Relaxed structures from a DFT study of interstitial H near the interface of SiO2 on Si(110)

They can include metastable forms and reference structures, such as a clean host or a free molecule. Learned potentials proposed many of the starting structures, and made any amorphous part.

A periodic cell (H7O73Si152, charge -1), relaxed in r2SCAN:
232
Lattice="10.8886 0 0 0 11.5491 0 -0.1241 0.8352 31.0585" pbc="T T T"
Si 1.528 4.103 0.533
Si 1.511 0.319 0.612
Si 7.934 2.163 0.643
Si 7.973 6.091 0.641
Si 2.876 6.049 0.686
Si 1.45 7.904 0.663
Si 2.739 9.873 0.701
Si 6.636 0.213 0.837
Si 2.908 2.207 0.776
Si 8.082 9.933 0.802
Si 6.685 4.141 0.851
Si 6.698 8.042 0.86
Si 9.516 2.201 2.438
Si 0.04 4.118 2.433
Si 9.532 6.043 2.448
Si 0.025 0.298 2.49
Si 0.009 7.961 2.543
Si 9.553 9.909 2.617
Si 4.082 6.044 2.701
Si 4.005 9.885 2.689
Si 5.357 0.25 2.766
Si 4.063 2.21 2.791
Si 5.412 4.123 2.783
Si 5.395 7.997 2.777
Si 1.307 0.282 4.503
Si 8.199 2.196 4.453
Si 1.301 4.128 4.472
Si 8.203 6.043 4.455
Si 1.311 7.965 4.525
Si 6.831 0.271 4.576
Si 2.65 2.206 4.619
Si 6.849 4.122 4.596
Si 2.667 6.045 4.559
Si 6.842 7.971 4.599
Si 2.65 9.898 4.575
Si 8.195 9.9 4.555
Si 9.515 2.195 6.419
Si -0.023 4.125 6.424
Si 9.512 6.049 6.424
Si -0.018 0.274 6.453
Si 5.441 0.275 6.479
Si 4.073 2.202 6.492
Si 5.449 4.122 6.488
Si 4.073 6.042 6.46
Si -0.018 7.967 6.467
Si 5.441 7.969 6.491
Si 4.071 9.898 6.462
Si 9.521 9.896 6.488
Si 1.362 0.27 8.374
Si 6.791 0.272 8.403
Si 2.719 2.198 8.407
Si 8.154 2.196 8.355
Si 1.355 4.122 8.353
Si 6.794 4.121 8.409
Si 2.724 6.044 8.387
Si 8.151 6.049 8.356
Si 1.363 7.968 8.382
Si 6.788 7.97 8.42
Si 2.725 9.894 8.394
Si 8.15 9.894 8.4
Si 4.076 2.192 10.328
Si 9.525 2.192 10.275
Si -0.006 4.123 10.278
Si 5.437 4.118 10.329
Si 4.078 6.044 10.317
Si 9.523 6.049 10.273
Si 0.005 7.968 10.311
Si 4.076 9.891 10.326
Si 9.529 9.89 10.309
Si -0.001 11.816 10.302
Si 5.437 11.816 10.326
Si 5.44 7.97 10.351
Si 2.706 2.187 12.236
Si 8.167 2.185 12.202
Si 1.354 4.118 12.209
Si 6.809 4.116 12.238
Si 2.72 6.044 12.237
Si 8.167 6.044 12.2
Si 8.181 9.888 12.236
Si 1.355 11.805 12.237
Si 6.812 11.804 12.236
Si 1.359 7.97 12.251
Si 6.808 7.974 12.278
Si 2.726 9.89 12.255
Si 4.097 2.166 14.13
Si 9.538 2.163 14.112
Si -0.007 4.1 14.129
Si 9.534 6.041 14.109
Si 4.111 6.064 14.142
Si 5.435 4.102 14.153
Si 0.005 7.961 14.186
Si 5.449 7.99 14.216
Si 4.061 9.899 14.201
Si 9.525 9.88 14.171
Si 0.011 11.798 14.174
Si 5.45 11.806 14.152
Si 1.495 4.093 15.948
Si 8.206 2.144 16.037
Si 6.83 4.068 16.044
Si 8.113 6.033 15.971
Si 2.74 6.06 16.038
Si 8.098 9.895 16.049
Si 2.796 2.146 16.071
Si 1.336 7.976 16.136
Si 1.376 11.806 16.105
Si 6.742 11.805 16.116
Si 6.753 7.963 16.197
Si 2.754 9.872 16.172
Si 0.198 4.189 17.84
Si 9.537 5.942 17.8
Si 9.664 2.316 17.915
Si 9.446 9.957 17.949
Si 4.155 2.129 18.006
Si 5.49 4.056 17.982
Si 4.101 5.948 17.951
Si 10.725 7.966 17.997
Si -0.012 11.812 18.041
Si 5.317 7.93 18.137
Si 5.344 11.639 18.058
Si 3.769 9.776 18.364
H 2.661 8.73 18.644
O 8.647 2.751 19.149
O 8.619 5.506 19.113
H 3.222 2.238 19.171
O 1.015 4.346 19.283
O 3.201 5.838 19.328
O 8.557 10.08 19.342
O 6.414 11.66 19.332
O 6.405 4.099 19.372
O 0.854 11.623 19.429
O 6.141 7.639 19.579
Si 7.987 4.13 19.694
O 3.274 10.639 19.78
Si 1.954 5.313 20.189
Si 7.441 10.825 20.239
Si 0.384 7.954 20.266
Si 1.796 10.751 20.43
O 1.14 6.59 20.753
O 1.161 9.294 20.758
H 9.966 7.969 20.958
Si 6.138 8.163 21.097
O 6.71 9.676 21.117
O 8.312 4.139 21.259
O 8.107 11.876 21.28
O 2.486 4.477 21.461
O 4.653 8.21 21.769
O 1.753 11.504 21.862
O 6.994 7.192 22.1
O 4.965 3.97 22.343
O 3.122 2.081 22.403
Si 3.37 3.678 22.515
Si 8.74 4.621 22.715
Si 7.742 0.835 22.766
O 6.663 2.029 22.78
O 9.214 6.176 22.806
Si 2.079 1.015 23.02
O 9.966 3.741 23.266
Si 8.119 7.28 23.275
Si 6.107 3.422 23.366
Si 4.471 8.345 23.37
O 8.44 8.875 23.442
O 9.095 1.264 23.522
O 0.764 1.781 23.564
O 7.374 4.406 23.585
O 7.056 11.184 23.574
O 3.237 9.303 23.741
H 0.404 9.679 23.912
Si 10.212 2.32 23.994
O 2.964 4.064 24.049
O 4.144 6.878 23.996
O 5.837 8.941 24.026
Si 7.248 9.723 24.185
O 2.704 11.776 24.295
O 0.83 9.898 24.744
O 5.368 3.265 24.813
O 7.831 6.862 24.838
Si 2.411 10.249 24.764
Si 3.926 3.802 25.333
Si 3.632 6.697 25.525
O 10.074 2.534 25.6
O 2.03 6.941 25.624
O 7.607 9.925 25.752
O 10.291 7.138 25.914
O 9.036 4.887 26.144
O 4.043 5.234 26.089
Si 8.808 6.488 26.076
H 6.685 0.707 26.282
O 3.285 2.69 26.302
O 2.88 10.019 26.3
O 4.387 7.84 26.375
Si 0.82 7.046 26.686
Si 9.441 3.452 26.764
Si 6.785 10.886 26.781
O 5.325 10.268 26.985
Si 4.085 9.268 27.071
O 8.117 2.797 27.436
O 8.133 7.057 27.43
O 1.381 1.311 27.567
Si 2.659 2.285 27.72
O 0.894 5.766 27.658
O 1.038 8.303 27.668
O 10.471 3.601 28.009
O 7.498 10.871 28.233
O 9.88 12.027 28.35
O 2.18 3.631 28.492
O 9.707 9.423 28.497
O 3.743 1.486 28.626
Si 0.803 4.477 28.597
O 3.857 8.89 28.634
O 7.394 4.963 28.729
Si 0.559 12.122 28.743
Si 7.447 3.365 28.795
Si 7.425 6.563 28.786
Si 0.385 9.177 28.836
O 5.92 2.864 28.873
O 5.912 7.141 28.871
O 1.134 10.615 28.91
Si 8.951 10.803 28.883
Si 4.762 7.991 29.637
Si 4.802 2.06 29.702
O 8.302 2.912 30.107
O 0.573 4.881 30.149
O 8.304 7.002 30.09
O 0.692 1.331 30.171
O 0.503 8.504 30.301
O 3.771 6.988 30.437
O 8.868 10.882 30.491
O 5.532 0.895 30.552
H 3.55 10.712 30.613
O 4.002 3.037 30.712
O 5.517 8.996 30.651
H 5.601 5.03 30.779

A periodic cell (H7O73Si152, net moment 1 μB), relaxed in r2SCAN:
232
Lattice="10.8886 0 0 0 11.5491 0 -0.1241 0.8352 31.0585" pbc="T T T"
Si 1.53 4.103 0.527
Si 1.516 0.321 0.61
Si 7.938 2.163 0.638
Si 7.974 6.089 0.645
Si 2.877 6.05 0.68
Si 1.452 7.905 0.666
Si 2.74 9.874 0.703
Si 6.641 0.213 0.838
Si 2.914 2.208 0.771
Si 8.086 9.933 0.804
Si 6.687 4.139 0.851
Si 6.703 8.043 0.862
Si 9.519 2.203 2.436
Si 0.043 4.119 2.432
Si 0.028 0.3 2.489
Si 9.536 6.044 2.45
Si 0.011 7.962 2.546
Si 9.557 9.911 2.617
Si 4.083 6.045 2.697
Si 4.007 9.887 2.692
Si 5.358 0.253 2.766
Si 4.065 2.211 2.79
Si 5.413 4.124 2.783
Si 5.396 7.998 2.777
Si 8.2 2.197 4.45
Si 1.31 0.283 4.502
Si 1.303 4.129 4.47
Si 8.204 6.044 4.455
Si 1.314 7.966 4.526
Si 6.833 0.273 4.575
Si 2.651 2.208 4.618
Si 6.851 4.123 4.595
Si 2.669 6.046 4.557
Si 6.844 7.972 4.598
Si 2.651 9.899 4.578
Si 8.196 9.902 4.552
Si 9.516 2.196 6.416
Si -0.023 4.127 6.421
Si 9.513 6.051 6.424
Si -0.018 0.275 6.45
Si 5.441 0.277 6.477
Si 4.074 2.204 6.491
Si 5.449 4.123 6.487
Si 4.075 6.043 6.458
Si -0.017 7.969 6.465
Si 5.441 7.97 6.491
Si 4.072 9.899 6.468
Si 9.522 9.898 6.485
Si 1.361 0.272 8.372
Si 6.792 0.273 8.4
Si 2.717 2.2 8.404
Si 8.154 2.197 8.351
Si 1.354 4.123 8.35
Si 6.795 4.122 8.407
Si 2.722 6.045 8.384
Si 8.15 6.05 8.355
Si 1.363 7.969 8.381
Si 6.788 7.971 8.42
Si 2.724 9.896 8.401
Si 8.15 9.895 8.396
Si 4.074 2.195 10.324
Si 9.524 2.194 10.272
Si -0.009 4.125 10.276
Si 5.434 4.12 10.325
Si 4.077 6.046 10.313
Si 9.519 6.051 10.273
Si 0.003 7.97 10.308
Si 4.075 9.893 10.338
Si 9.527 9.891 10.304
Si -0.003 11.817 10.298
Si 5.433 11.819 10.321
Si 5.437 7.972 10.351
Si 2.703 2.193 12.232
Si 8.16 2.192 12.196
Si 1.353 4.126 12.204
Si 6.801 4.12 12.236
Si 2.721 6.048 12.233
Si 8.158 6.048 12.197
Si 1.357 7.97 12.246
Si 8.174 9.892 12.227
Si 1.355 11.81 12.232
Si 6.807 11.809 12.229
Si 6.801 7.979 12.279
Si 2.722 9.892 12.273
Si 4.089 2.178 14.129
Si 9.542 2.179 14.095
Si -0.006 4.113 14.124
Si 9.518 6.043 14.107
Si 4.103 6.068 14.145
Si 5.442 11.818 14.146
Si 5.429 4.109 14.155
Si -0.009 7.958 14.169
Si 5.443 7.992 14.224
Si 4.061 9.903 14.228
Si 9.527 9.883 14.151
Si 0.001 11.807 14.157
Si 8.235 2.18 16.032
Si 1.474 4.116 15.961
Si 8.11 6.031 15.982
Si 2.731 6.078 16.042
Si 8.125 9.898 16.041
Si 2.774 2.165 16.062
Si 6.817 4.072 16.051
Si 1.297 7.974 16.134
Si 1.331 11.848 16.109
Si 6.802 11.824 16.061
Si 6.768 7.978 16.192
Si 2.678 9.905 16.164
Si 9.52 5.942 17.819
Si 9.656 2.336 17.935
Si 0.197 4.203 17.869
Si 4.105 2.136 18.011
Si 5.488 4.052 17.999
Si 4.084 5.949 17.959
Si 10.698 7.97 18.008
Si 9.441 9.969 17.959
Si 5.414 11.727 17.969
Si -0.032 11.834 18.055
Si 5.385 7.897 18.161
Si 3.643 9.584 18.338
H 2.652 8.479 18.65
O 8.61 2.756 19.145
O 8.586 5.512 19.12
H 3.215 2.174 19.207
O 1.035 4.357 19.298
O 3.204 5.865 19.343
O 8.526 10.091 19.333
O 6.317 11.561 19.324
O 6.381 4.1 19.395
O 0.863 11.657 19.428
O 6.165 7.627 19.605
O 3.249 10.578 19.641
Si 7.968 4.135 19.716
Si 1.961 5.33 20.214
Si 7.409 10.805 20.248
Si 0.376 7.964 20.274
Si 1.808 10.761 20.396
O 1.178 9.307 20.719
O 1.135 6.605 20.76
H 9.967 8.003 20.982
Si 6.141 8.142 21.134
O 6.712 9.654 21.138
O 8.039 11.908 21.245
O 8.312 4.139 21.27
O 2.502 4.504 21.481
O 4.646 8.197 21.774
O 1.875 11.51 21.814
O 6.992 7.167 22.123
O 3.14 2.109 22.409
O 4.978 4.001 22.367
Si 3.385 3.704 22.543
Si 8.757 4.616 22.729
Si 7.723 0.846 22.758
O 6.64 2.033 22.794
O 9.224 6.174 22.809
Si 2.112 1.018 23.008
O 9.995 3.736 23.249
Si 8.126 7.268 23.296
Si 6.112 3.433 23.392
Si 4.464 8.34 23.383
O 8.438 8.866 23.441
O 9.095 1.271 23.474
O 0.762 1.744 23.516
O 7.399 4.394 23.604
O 7.065 11.177 23.558
O 3.225 9.297 23.738
H 0.415 9.592 23.941
Si 10.223 2.307 23.973
O 4.145 6.873 24.005
O 5.836 8.944 24.014
O 2.968 4.077 24.072
Si 7.25 9.721 24.187
O 2.723 11.776 24.284
O 0.826 9.935 24.736
O 5.373 3.282 24.835
Si 2.413 10.254 24.766
O 7.838 6.853 24.851
Si 3.929 3.812 25.36
Si 3.637 6.704 25.541
O 10.076 2.518 25.577
O 2.036 6.951 25.632
O 7.606 9.928 25.749
O 10.3 7.138 25.916
O 9.057 4.878 26.135
O 4.048 5.245 26.112
Si 8.823 6.478 26.088
H 6.707 0.717 26.275
O 3.289 2.69 26.312
O 2.882 10.027 26.3
O 4.398 7.858 26.368
Si 0.825 7.045 26.697
Si 9.454 3.438 26.753
Si 6.791 10.896 26.78
O 5.324 10.29 26.972
Si 4.091 9.282 27.073
O 8.126 2.794 27.428
O 8.147 7.047 27.438
O 1.386 1.307 27.568
Si 2.663 2.28 27.731
O 0.901 5.758 27.657
O 1.041 8.3 27.679
O 10.488 3.586 27.994
O 7.499 10.872 28.232
O 9.882 12.027 28.348
O 2.187 3.626 28.502
O 9.707 9.423 28.498
O 3.747 1.478 28.633
Si 0.808 4.468 28.597
O 3.869 8.9 28.633
O 7.391 4.958 28.724
Si 0.56 12.121 28.745
Si 7.453 3.359 28.788
Si 7.428 6.557 28.791
Si 0.383 9.177 28.844
O 5.928 2.851 28.866
O 5.918 7.144 28.869
O 1.134 10.614 28.915
Si 8.953 10.803 28.884
Si 4.769 7.995 29.636
Si 4.81 2.055 29.703
O 8.309 2.912 30.103
O 0.568 4.874 30.148
O 8.307 6.993 30.095
O 0.692 1.333 30.172
O 0.497 8.506 30.309
O 3.772 6.994 30.432
O 8.869 10.884 30.492
O 5.538 0.89 30.555
H 3.558 10.71 30.619
O 4.014 3.035 30.714
O 5.523 8.997 30.653
H 5.602 5.033 30.779

A periodic cell (H7O73Si152, net moment 1 μB), relaxed in r2SCAN:
232
Lattice="10.8886 0 0 0 11.5491 0 -0.1241 0.8352 31.0585" pbc="T T T"
Si 1.55 4.114 0.525
Si 1.521 0.323 0.611
Si 7.946 2.16 0.62
Si 7.98 6.083 0.637
Si 2.892 6.061 0.679
Si 1.455 7.906 0.673
Si 2.744 9.875 0.7
Si 6.649 0.209 0.826
Si 2.927 2.208 0.754
Si 6.692 4.135 0.842
Si 8.094 9.929 0.809
Si 6.713 8.039 0.857
Si 9.524 2.201 2.424
Si 0.053 4.116 2.423
Si 9.542 6.04 2.443
Si 0.035 0.3 2.489
Si 0.014 7.959 2.549
Si 9.565 9.911 2.621
Si 4.096 6.045 2.694
Si 4.014 9.886 2.686
Si 5.366 0.252 2.755
Si 4.07 2.209 2.779
Si 5.421 4.12 2.776
Si 5.406 7.997 2.772
Si 8.206 2.194 4.441
Si 1.315 0.28 4.501
Si 1.308 4.124 4.464
Si 2.674 6.041 4.548
Si 8.21 6.039 4.45
Si 1.319 7.962 4.526
Si 6.837 0.27 4.568
Si 2.657 2.204 4.61
Si 6.857 4.118 4.59
Si 6.852 7.969 4.593
Si 2.656 9.895 4.572
Si 8.202 9.899 4.553
Si -0.013 0.27 6.449
Si 9.519 2.19 6.41
Si -0.019 4.12 6.415
Si 4.078 6.037 6.449
Si 9.517 6.044 6.421
Si 5.444 0.271 6.47
Si 4.077 2.198 6.485
Si 5.453 4.117 6.481
Si -0.014 7.963 6.465
Si 5.445 7.964 6.482
Si 4.076 9.892 6.461
Si 9.526 9.893 6.487
Si 8.153 2.189 8.342
Si 1.357 4.114 8.344
Si 1.364 0.264 8.37
Si 6.791 0.264 8.395
Si 2.721 2.192 8.399
Si 6.796 4.115 8.402
Si 2.725 6.036 8.374
Si 8.151 6.043 8.353
Si 1.366 7.961 8.38
Si 6.789 7.964 8.411
Si 2.726 9.888 8.394
Si 8.151 9.888 8.396
Si 4.075 2.187 10.323
Si 9.521 2.182 10.262
Si -0.012 4.112 10.265
Si 5.437 4.112 10.322
Si 4.077 6.036 10.303
Si 9.522 6.041 10.272
Si 0.002 7.961 10.307
Si 5.438 7.962 10.339
Si 4.075 9.884 10.331
Si 9.526 9.881 10.307
Si -0.004 11.808 10.294
Si 5.434 11.809 10.318
Si 2.7 2.182 12.231
Si 8.162 2.178 12.189
Si 1.34 4.11 12.196
Si 6.811 4.11 12.23
Si 2.703 6.031 12.211
Si 8.168 6.04 12.203
Si 1.351 7.961 12.248
Si 8.179 9.878 12.237
Si 1.346 11.802 12.231
Si 6.812 11.794 12.224
Si 6.803 7.965 12.264
Si 2.713 9.886 12.26
Si 4.1 2.16 14.119
Si 9.534 2.173 14.097
Si -0.015 4.104 14.122
Si 5.434 4.094 14.142
Si 4.088 6.033 14.108
Si 9.515 6.045 14.13
Si 5.447 11.797 14.14
Si -0.002 7.961 14.186
Si 5.414 7.956 14.179
Si 4.062 9.883 14.202
Si 9.52 9.877 14.177
Si -0.002 11.8 14.164
Si 1.475 4.069 15.947
Si 8.211 2.182 16.022
Si 2.729 6.032 16.009
Si 8.091 6.05 16.004
Si 8.078 9.873 16.038
Si 2.8 2.137 16.062
Si 6.798 4.088 16.058
Si 1.348 7.954 16.132
Si 1.348 11.818 16.103
Si 6.797 11.829 16.064
Si 6.68 7.967 16.163
Si 2.71 9.884 16.162
Si 0.187 4.127 17.845
Si 9.547 5.9 17.811
Si 9.619 2.285 17.926
Si 4.138 2.165 18.015
Si 5.465 4.101 18.013
Si 4.019 5.962 17.959
Si 10.787 7.902 18.002
Si -0.064 11.785 18.007
Si 5.481 11.783 18.015
Si 9.006 9.416 18.119
Si 5.267 7.914 18.158
Si 4.006 9.964 18.165
H 8.02 8.382 18.578
O 8.601 2.74 19.145
O 8.642 5.493 19.14
H 3.222 2.168 19.197
O 0.996 4.269 19.293
O 3.051 5.924 19.291
O 6.463 11.711 19.337
O 6.392 4.137 19.386
O 8.838 10.513 19.369
O 0.771 11.449 19.373
O 3.122 10.289 19.536
O 6.006 7.606 19.618
Si 7.975 4.128 19.715
Si 1.888 5.28 20.2
Si 0.313 7.874 20.297
Si 7.549 10.953 20.257
Si 1.753 10.605 20.357
O 1.004 6.49 20.808
O 1.124 9.186 20.804
H 9.848 7.938 20.886
O 6.886 9.659 20.975
Si 6.174 8.21 21.1
O 8.285 4.113 21.277
O 2.514 4.475 21.436
O 8.078 11.999 21.357
O 1.921 11.465 21.705
O 4.717 8.369 21.807
O 7.007 7.216 22.092
O 3.1 2.082 22.365
O 4.955 3.978 22.374
Si 3.362 3.669 22.519
Si 8.735 4.603 22.729
O 9.209 6.16 22.796
Si 7.69 0.858 22.866
Si 2.067 0.971 22.923
O 6.586 2.02 22.892
O 9.963 3.712 23.25
Si 8.128 7.274 23.279
O 0.689 1.682 23.393
Si 6.081 3.449 23.425
Si 4.506 8.382 23.412
O 8.463 8.864 23.459
O 7.373 4.407 23.606
O 7.017 11.137 23.568
O 9.012 1.281 23.667
O 3.266 9.321 23.793
Si 10.22 2.294 23.989
O 2.923 4.048 24.043
O 4.14 6.895 23.976
O 5.882 8.901 24.1
Si 7.283 9.706 24.227
O 2.662 11.788 24.242
H 0.409 9.168 24.624
O 0.806 10.042 24.608
O 7.846 6.849 24.838
Si 2.397 10.278 24.767
O 5.34 3.34 24.868
Si 3.87 3.828 25.349
Si 3.601 6.735 25.504
O 10.194 2.561 25.595
O 2 7.02 25.585
O 7.669 9.951 25.776
O 10.3 7.178 25.917
O 9.1 4.893 26.128
O 3.95 5.269 26.089
Si 8.827 6.486 26.078
H 6.729 0.727 26.297
O 3.246 2.701 26.306
O 2.872 10.059 26.307
O 4.363 7.867 26.357
Si 0.828 7.045 26.698
Si 9.499 3.454 26.752
Si 6.809 10.902 26.79
O 5.34 10.285 26.927
Si 4.09 9.3 27.058
O 8.159 2.804 27.402
O 8.148 7.046 27.428
O 1.38 1.304 27.582
O 0.941 5.737 27.613
Si 2.657 2.275 27.735
O 1.04 8.29 27.694
O 10.492 3.607 28.024
O 7.488 10.864 28.258
O 9.875 12.019 28.35
O 2.196 3.617 28.525
O 9.704 9.416 28.498
O 3.758 1.473 28.614
Si 0.83 4.478 28.602
O 3.889 8.926 28.622
O 7.383 4.953 28.701
O 5.949 2.829 28.84
Si 7.468 3.355 28.763
Si 7.426 6.552 28.779
Si 0.551 12.116 28.754
O 5.919 7.147 28.855
Si 0.378 9.172 28.856
O 1.128 10.609 28.923
Si 8.95 10.795 28.893
Si 4.778 8.008 29.625
Si 4.825 2.046 29.685
O 8.319 2.915 30.085
O 0.595 4.922 30.139
O 8.307 6.981 30.084
O 0.68 1.328 30.18
O 0.493 8.502 30.32
O 3.773 7.014 30.42
O 5.548 0.881 30.541
O 8.886 10.873 30.501
O 5.54 9.002 30.644
H 3.559 10.706 30.614
O 4.031 3.026 30.698
H 5.606 5.034 30.77

A periodic cell (H7O73Si152, charge +1), relaxed in r2SCAN:
232
Lattice="10.8886 0 0 0 11.5491 0 -0.1241 0.8352 31.0585" pbc="T T T"
Si 1.536 4.097 0.523
Si 1.519 0.318 0.603
Si 7.945 2.163 0.625
Si 7.98 6.085 0.641
Si 2.881 6.048 0.668
Si 1.454 7.902 0.672
Si 2.743 9.871 0.699
Si 6.651 0.212 0.836
Si 2.921 2.202 0.763
Si 6.691 4.137 0.845
Si 8.091 9.93 0.802
Si 6.711 8.04 0.86
Si 9.524 2.202 2.427
Si 0.05 4.118 2.428
Si 9.541 6.042 2.448
Si 0.034 0.3 2.485
Si 0.016 7.96 2.552
Si 9.566 9.91 2.614
Si 4.087 6.042 2.689
Si 4.012 9.886 2.687
Si 5.363 0.252 2.761
Si 4.069 2.209 2.785
Si 5.416 4.121 2.777
Si 5.399 7.995 2.773
Si 8.203 2.197 4.44
Si 1.315 0.283 4.498
Si 1.308 4.128 4.466
Si 8.207 6.043 4.45
Si 1.32 7.965 4.527
Si 8.199 9.901 4.546
Si 6.837 0.272 4.57
Si 2.655 2.207 4.614
Si 6.855 4.122 4.589
Si 2.674 6.045 4.55
Si 6.848 7.971 4.594
Si 2.656 9.899 4.575
Si -0.015 0.275 6.444
Si 9.52 2.196 6.407
Si -0.021 4.127 6.415
Si 9.516 6.051 6.418
Si 5.444 0.277 6.472
Si 4.078 2.204 6.487
Si 5.452 4.123 6.481
Si 4.079 6.043 6.452
Si -0.015 7.969 6.462
Si 5.444 7.97 6.486
Si 4.077 9.899 6.464
Si 9.526 9.898 6.479
Si 8.157 2.199 8.34
Si 1.356 4.125 8.344
Si 8.152 6.052 8.349
Si 1.363 0.273 8.367
Si 6.795 0.274 8.394
Si 2.717 2.201 8.399
Si 6.799 4.123 8.4
Si 2.724 6.047 8.377
Si 1.365 7.971 8.376
Si 6.791 7.973 8.415
Si 2.725 9.897 8.398
Si 8.152 9.897 8.389
Si 4.075 2.199 10.319
Si 9.526 2.196 10.26
Si -0.009 4.129 10.268
Si 5.435 4.123 10.316
Si 4.081 6.05 10.305
Si 9.521 6.055 10.268
Si 0.004 7.974 10.302
Si 5.439 7.975 10.345
Si 4.078 9.895 10.335
Si 9.528 9.895 10.299
Si -0.001 11.819 10.292
Si 5.432 11.822 10.313
Si 2.7 2.199 12.228
Si 8.158 2.197 12.18
Si 1.358 4.136 12.194
Si 6.801 4.126 12.227
Si 2.725 6.057 12.225
Si 8.156 6.053 12.19
Si 1.36 7.977 12.24
Si 8.171 9.896 12.221
Si 1.36 11.811 12.225
Si 6.806 11.813 12.22
Si 6.799 7.983 12.276
Si 2.728 9.897 12.274
Si 4.087 2.197 14.129
Si 9.568 2.188 14.057
Si -0.002 4.129 14.112
Si 5.429 4.124 14.147
Si 4.096 6.078 14.145
Si 9.511 6.052 14.1
Si 9.525 9.888 14.144
Si 5.426 11.832 14.133
Si -0.013 7.962 14.157
Si 5.444 7.996 14.225
Si 4.059 9.902 14.243
Si 0.01 11.806 14.152
Si 2.747 2.17 16.046
Si 8.292 2.239 16.005
Si 1.45 4.125 15.97
Si 6.825 4.09 16.035
Si 2.715 6.081 16.037
Si 8.114 6.051 15.986
Si 6.886 11.858 15.98
Si 1.27 7.972 16.135
Si 8.148 9.89 16.055
Si 1.321 11.842 16.121
Si 6.757 7.989 16.2
Si 2.671 9.898 16.182
Si 9.506 5.946 17.832
Si 5.675 0.583 17.934
Si 9.657 2.347 17.946
Si 0.193 4.216 17.893
Si 4.046 2.212 18.02
Si 5.51 4.09 17.987
Si 4.063 5.953 17.952
Si 10.681 7.969 18.025
Si 9.445 9.977 17.978
Si -0.03 11.846 18.071
Si 5.391 7.884 18.179
Si 3.505 9.371 18.37
H 2.525 8.295 18.692
O 8.55 2.748 19.11
O 8.563 5.509 19.123
H 3.277 2.163 19.293
O 1.044 4.365 19.31
O 8.502 10.104 19.332
O 6.263 11.51 19.284
O 6.358 4.111 19.405
O 3.22 5.845 19.353
O 0.897 11.69 19.421
O 6.154 7.604 19.62
O 3.243 10.509 19.556
Si 7.95 4.133 19.723
Si 1.968 5.337 20.235
Si 0.367 7.975 20.294
Si 7.385 10.791 20.257
Si 1.832 10.766 20.377
O 1.176 9.326 20.688
O 1.148 6.624 20.758
H 9.967 8.015 21.011
O 6.668 9.649 21.123
Si 6.114 8.124 21.152
O 7.966 11.939 21.217
O 8.319 4.113 21.267
O 2.5 4.517 21.503
O 4.618 8.184 21.78
O 1.981 11.525 21.769
O 6.978 7.158 22.129
O 3.153 2.129 22.428
O 4.976 4.03 22.386
Si 3.385 3.723 22.573
Si 8.765 4.609 22.727
Si 7.695 0.859 22.755
O 6.606 2.038 22.803
O 9.217 6.172 22.783
Si 2.128 1.017 22.998
O 10.011 3.74 23.239
Si 8.123 7.262 23.294
O 9.08 1.29 23.432
Si 6.106 3.447 23.409
Si 4.443 8.335 23.395
O 8.422 8.86 23.43
O 0.753 1.723 23.464
O 7.061 11.171 23.538
O 7.409 4.389 23.603
O 3.203 9.283 23.754
Si 10.226 2.298 23.95
O 4.139 6.864 24.016
O 5.824 8.946 23.998
O 2.963 4.091 24.098
Si 7.239 9.719 24.18
O 2.719 11.778 24.281
O 0.791 10.095 24.601
H 0.348 9.252 24.719
Si 2.39 10.263 24.765
O 5.375 3.303 24.853
O 7.86 6.844 24.85
Si 3.928 3.819 25.385
O 10.077 2.502 25.554
Si 3.643 6.709 25.559
O 2.041 6.968 25.654
O 7.596 9.927 25.739
O 10.322 7.161 25.915
O 9.106 4.88 26.127
O 4.042 5.251 26.14
Si 8.846 6.475 26.089
H 6.728 0.727 26.265
O 3.292 2.686 26.323
O 2.857 9.999 26.296
O 4.417 7.867 26.365
Si 9.468 3.425 26.74
Si 0.835 7.022 26.728
Si 6.786 10.905 26.77
O 5.305 10.323 26.939
Si 4.093 9.292 27.066
O 8.128 2.801 27.407
O 8.168 7.04 27.437
O 1.392 1.289 27.568
Si 2.667 2.261 27.74
O 0.897 5.724 27.657
O 1.035 8.279 27.708
O 10.498 3.551 27.986
O 7.491 10.862 28.223
O 9.878 12.018 28.339
O 2.19 3.604 28.517
O 9.699 9.416 28.492
O 3.753 1.46 28.637
Si 0.806 4.437 28.606
O 3.885 8.912 28.627
O 7.386 4.955 28.709
Si 0.554 12.111 28.744
Si 7.454 3.357 28.773
Si 7.435 6.554 28.787
O 5.933 2.839 28.853
O 5.929 7.152 28.86
Si 0.37 9.169 28.862
O 1.126 10.603 28.922
Si 8.945 10.798 28.877
Si 4.779 8 29.63
Si 4.82 2.045 29.7
O 8.312 2.913 30.089
O 0.561 4.856 30.15
O 8.314 6.983 30.092
O 0.686 1.327 30.169
O 0.475 8.506 30.329
O 3.776 7 30.42
O 8.865 10.882 30.484
O 5.551 0.883 30.552
H 3.562 10.704 30.617
O 4.027 3.027 30.712
O 5.531 8.998 30.653
H 5.605 5.035 30.774
